Calculated properties

bare β-Ga2O3(010), surface Ga atom (bonded to 4 O, and to N of the adsorbate; 0.2 Å below the adsorbate-free surface's top heavy atom) beside reacted SiMe2(NMe2)2 (split into C4H12NSi (on Ga and O) and C2H6N (on Ga)), coverage 0.73 per nm² | r2SCAN on r2SCAN+rVV10 geometries (remark: the surface is metastable, as it has a lower form; other products may be lower) | Bader charge of Ga (ground state) 1.87 e | Bader charge of Ga (with the core hole, counting its charge) 2.22 e